{"compound": "hexagonal Na5CuP2", "space_group": "P63/mmc", "method": "r2SCAN", "density [g/cm^3]": 2.26, "ΔE vs. competing phases [meV per atom]": 13, "atomisation energy per atom [eV/atom]": 2.47}
{"compound": "orthorhombic ScHfW3C5", "space_group": "Pmn21", "method": "r2SCAN", "incompressibility [GPa]": 315}
{"compound": "Rb7Er6IrS14", "space_group": "R-3", "method": "r2SCAN", "cell volume per atom [Å³/atom]": 25.9}
{"compound": "cubic Ir2FeGa", "space_group": "Fm-3m", "method": "r2SCAN", "cell volume per atom [Å³/atom]": 13.7}
{"compound": "tetragonal Y2CoOs3Si4", "space_group": "P42/nnm", "system": "neutral yttrium vacancy, Y-rich", "method": "r2SCAN", "E_f [eV]": 5.12}
{"compound": "orthorhombic TiAl2", "space_group": "Immm", "system": "(015) slab", "method": "r2SCAN", "electron work function [eV]": 4.08}
{"compound": "rhombohedral GeSi7", "space_group": "R-3m", "method": "HSE06", "computed electronic band gap [eV]": 1.01}
{"compound": "cubic NiAs2", "system": "(111) slab, no spin", "method": "LDA", "surface energy [J/m²]": 1.29}
{"compound": "rhombohedral Li3InO3", "space_group": "R-3", "method": "r²SCAN+rVV10", "shear modulus [GPa]": 66, "Young's modulus (Y) [GPa]": 164}
{"compound": "MnZn5In11AlSn6Sb24", "space_group": "P1", "method": "r²SCAN+rVV10", "cell volume per atom [Å³/atom]": 32.7}
{"compound": "NaCl-type LaO", "method": "r2SCAN", "E_form [eV/atom]": -3.07}
{"compound": "Mg2GeTe4", "space_group": "Fd-3m", "system": "(110) surface", "method": "r²SCAN+rVV10", "surface energy [J/m²]": 0.37}